Within r2SCAN+rVV10, trimethylaluminium on clean Cu(110) (coverage 0.93 per nm², intact) (remark: this method missed its lab check) is found to have a binding energy relative to ½ Al2Me6(g) (negative = more stable than the free dimer) of -1.32 eV.

Within BEEF-vdW on rescaled rev-vdW-DF2 geometries, the C adatom on the mixed Co/Si-terminated CoSi2(110) surface (1.2 C atoms/nm², most stable site) (remark: the same calculation in rev-vdW-DF2 missed its lab check on pure metals) is found to have an Ead for CH4(g) → C(ad) + 2 H2(g) (Ead < 0 exothermic) of 2.42 eV.

The reaction P2(g) → P2* (adsorption of a growth species) on clean germanium-terminated silicon (001) surface, 2×1 (2.36 nm² cell) was studied in r2SCAN+rVV10 (remark: not checked against measurements), where its adsorption energy (negative values indicate binding) equals -2.55 eV.

B adsorbed on Al-terminated RuAl(100) (1.4 B atoms/nm², most stable site) was studied in BEEF-vdW on rescaled rev-vdW-DF2 geometries (remark: the same calculation in rev-vdW-DF2 missed its lab check on pure metals), where its ΔE_B = E(B*) + (3/2) E(H2, gas) − E(*) − E(BH3, gas) equals 0.74 eV.

Within HSE06-D3(BJ) on r2SCAN+rVV10 geometries, one H2O molecule on free-standing monolayer 1H-WSe2 with two Se vacancies, one in each face and as close as they can be (remark: r2SCAN+rVV10 missed its lab check on the few such cases measured; the molecule can also react with the sheet) is found to have a physisorption binding energy Eb (negative for a bound state) of -0.283 eV.

the F adatom on the mixed Al/Sc-terminated Al3Sc(111) surface (1.1 F atoms/nm², most stable site) was studied in BEEF-vdW on rescaled rev-vdW-DF2 geometries (remark: the same calculation in rev-vdW-DF2 missed its lab check on pure metals), where its adsorption energy (F taken from gaseous HF minus ½ H2, negative if exothermic) equals -1.78 eV.

Within r2SCAN+rVV10, Me3Al on the unpassivated ZrN(100) surface (coverage 0.73 per nm², intact) (remark: this method missed its lab check) is found to have a binding energy relative to ½ Al2Me6(g) (negative = more stable than the free dimer) of -2.05 eV.

Within r2SCAN+rVV10 on rescaled rev-vdW-DF2 geometries, an adsorbed Si atom on the Ta(110) surface (1.6 Si atoms/nm², most stable site) (remark: the same calculation in rev-vdW-DF2 missed its lab check on pure metals) is found to have an adsorption energy (Si taken from solid Si, negative if exothermic) of -0.77 eV.

AlMe3 adsorbed on AlN(10-10), with one F on each top Al and one H on each top N (coverage 1.08 per nm², intact) was studied in HSE06-D3//r2SCAN+rVV10 (remark: not checked against measurements), where its binding energy relative to ½ Al2Me6(g) (negative = more stable than the free dimer) equals -0.46 eV.

Within HSE06-D3//r2SCAN+rVV10, AlCl3 adsorbed on hydroxylated β-Ga2O3(010), with 5.8 terminal OH and 5.8 bridging OH per nm² (coverage 0.73 per nm², intact) (remark: not checked against measurements; at best metastable, as a reacted form is lower in r2SCAN+rVV10) is found to have an adsorption energy relative to ½ Al2Cl6 of -1.92 eV.

clean p(2×2) Si(100) with tilted (buckled) surface dimers and adsorbed AlCl3 (coverage 0.85 per nm², intact) was studied in ωB97M-V//r2SCAN+rVV10 (remark: the same calculation in r2SCAN+rVV10 missed its lab check), where its adsorption energy relative to ½ Al2Cl6 equals -1.69 eV.

Within RPBE//r2SCAN+rVV10, the reaction GaCl(g) → GaCl* (adsorption of a growth species) on unpassivated clean InN(10-10) surface (1.61 nm² cell) (remark: not checked against measurements) is found to have an adsorption energy (negative values indicate binding) of -1.40 eV.

Within r2SCAN+rVV10, AlCl3 adsorbed on hydroxylated MgO(111), with 13.1 bridging OH per nm² (coverage 1.09 per nm², intact) (remark: not checked against measurements) is found to have an adsorption energy relative to ½ Al2Cl6 of -2.22 eV.

AlMe3 adsorbed on α-quartz SiO2(10-10) with 7.6 vicinal silanols per nm² (coverage 0.76 per nm², intact) was studied in r2SCAN+rVV10 (remark: this method missed its lab check), where its binding energy relative to ½ Al2Me6(g) (negative = more stable than the free dimer) equals -0.59 eV.

an adsorbed Si atom on the Ru(10-10) surface (1.4 Si atoms/nm², most stable site) was studied in r2SCAN+rVV10 on rescaled rev-vdW-DF2 geometries (remark: the same calculation in rev-vdW-DF2 missed its lab check on pure metals), where its adsorption energy (Si taken from solid Si, negative if exothermic) equals -1.60 eV.

Within rev-vdW-DF2, AlMe2Cl adsorbed on TiN(111), with a full layer of NH in the places of the next N (coverage 1.08 per nm², intact) (remark: not checked against measurements; an idealized termination; a bond of the surface opens) is found to have an E_ads (vs. ½ [AlMe2Cl]2) of -0.64 eV.

AlMe2Cl adsorbed on bare diamond(100), with symmetric dimers (2×1) (coverage 0.99 per nm², intact) was studied in HSE06-D3//r2SCAN+rVV10 (remark: the same calculation in r2SCAN+rVV10 missed its lab check; partly dissociated, with a bond stretched by over 18%; at best metastable, as a reacted form is lower in r2SCAN+rVV10), where its E_ads (vs. ½ [AlMe2Cl]2) equals -0.89 eV.

one HF molecule on free-standing monolayer 1H-MoS2 with one Mo vacancy was studied in r2SCAN+rVV10 (remark: r2SCAN+rVV10 missed its lab check on the few such cases measured), where its physisorption binding energy Eb (negative for a bound state) equals -0.281 eV.

AlCl3 adsorbed on the clean Pt(111) surface (coverage 0.94 per nm², intact) was studied in rev-vdW-DF2 (remark: the same calculation in r2SCAN+rVV10 missed its lab check), where its adsorption energy relative to ½ Al2Cl6 equals -1.16 eV.

Within r2SCAN+rVV10, AlMe2Cl adsorbed on bare rutile TiO2(110) (coverage 0.87 per nm², intact) (remark: not checked against measurements; depends on the slab's thickness) is found to have an E_ads (vs. ½ [AlMe2Cl]2) of -1.38 eV.

AlCl3 on a β-Si3N4(0001) substrate with OH and NH areal densities of 6.0 and 6.0 nm⁻², respectively (coverage 0.67 per nm², intact) was studied in r2SCAN+rVV10 (remark: not checked against measurements; the surface is metastable, as it has a lower form; a bond of the surface opens), where its adsorption energy relative to ½ Al2Cl6 equals -1.50 eV.

Within r2SCAN+rVV10, clean monoclinic WO3(001) substrate after AlCl3 adsorption (coverage 0.92 per nm², intact) (remark: not checked against measurements) is found to have an adsorption energy relative to ½ Al2Cl6 of -1.40 eV.

Within HSE06-D3(BJ) on r2SCAN+rVV10 geometries, one O2 molecule on free-standing monolayer h-BN with a six-atom hole (one ring) whose 6 rim atoms each carry one H (remark: r2SCAN+rVV10 missed its lab check on the few such cases measured; the molecule can also react with the sheet) is found to have a physisorption binding energy Eb (negative for a bound state) of -0.071 eV.

Within RPBE-D3//r2SCAN+rVV10, AlCl3 adsorbed on bare bixbyite Y2O3(111) (coverage 0.52 per nm², intact) (remark: not checked against measurements; at best metastable, as a reacted form is lower in r2SCAN+rVV10) is found to have an adsorption energy relative to ½ Al2Cl6 of -3.02 eV.